Calculated properties

compound  space group  case  method  remark  E<sub>form</sub> [eV]
CdEuPd  Pnma, no. 62  V<sub>Eu</sub> (q = 0) defect, Eu-rich  r2SCAN meta-GGA  -  2.66
Ba<sub>2</sub>LaO<sub>6</sub>Sb  C2/m, no. 12  V<sub>Ba</sub> (q = 0) defect, Ba-rich  r2SCAN meta-GGA  -  9.18
La2NiO3F2  Cccm  neutral Ni vacancy, Ni-rich  r²SCAN+U  -  2.97
Ga4SnO8  C2/m  neutral Ga vacancy, site 4i at 0.46 0 0.29, Ga-rich  r2SCAN meta-GGA  -  9.89
double perovskite Ca<sub>3</sub>O<sub>6</sub>Te  -  V<sub>Ca</sub> (q = 0) defect, site 2a at 0 0 0, Ca-rich  r2SCAN meta-GGA  -  9.94
half-Heusler BiPdSc  -  V<sub>Bi</sub> (q = 0) defect, Bi-rich  r2SCAN meta-GGA  ends as Pd on Bi's site beside a vacancy of Pd  3.31
Ge<sub>4</sub>La<sub>3</sub>Rh<sub>4</sub>  Immm, no. 71  V<sub>La</sub> (q = 0) defect, site 4j at 0.5 0 0.36, La-rich  r2SCAN meta-GGA  -  4.38
B<sub>3</sub>Eu<sub>4</sub>LiN<sub>6</sub>  Im-3m, no. 229  V<sub>Li</sub> (q = 0) defect, Li-rich  r2SCAN meta-GGA  -  1.05